ordered Sn0.5Ge0.5Te (space group R-3m) was studied in HSE06+D3, where its computed direct band gap equals 0.30 eV, its calculated density equals 6.69 g cm⁻³ and its formation energy with respect to competing phases equals 13 meV/atom.

AgCO2 (space group P21/c) was studied in r2SCAN+D4, where its magnetic moment per atom equals 0.0 μ_B/atom.

ThW2O8 (space group I4/m) was studied in r2SCAN, harmonic, where its r2SCAN wavenumber of the lowest Γ-point optical phonon (negative when imaginary) equals 64 cm^-1, its highest Γ-point phonon frequency without LO-TO splitting (r2SCAN) equals 1016 cm^-1, its minimum r2SCAN phonon frequency at cell-doubling zone-boundary points (negative if imaginary) equals -38 cm^-1, its r²SCAN minimum phonon frequency (negative if imaginary, otherwise set to 0) equals -38 cm^-1 and its highest phonon frequency calculated with r2SCAN equals 1016 cm^-1.

Within r2SCAN+rVV10, 6R-TaS2 (remark: the magnetic order is undecided) is found to have a site magnetic moment (max.) of 0.06 μ_B and a magnitude of the spin polarisation P at the Fermi energy of 0.0 %.

Ca2MnAs2 (space group Cmc21) was studied in r2SCAN, where its calculated density equals 3.88 g cm⁻³, its formation energy with respect to competing phases equals -25 meV/atom and its cohesion energy equals 3.80 eV per atom.

Within r2SCAN, Rb3V3O6(BO3)2 (space group P31m) is found to have a magnetic moment per atom of 0.0 μ_B/atom.

Within r2SCAN, BaAgGe3 (space group I4mm) is found to have a computed band-gap energy of 0.0 eV.

Within HSE06, CsGaO2 (space group C2/c) is found to have a computed direct band gap of 4.76 eV.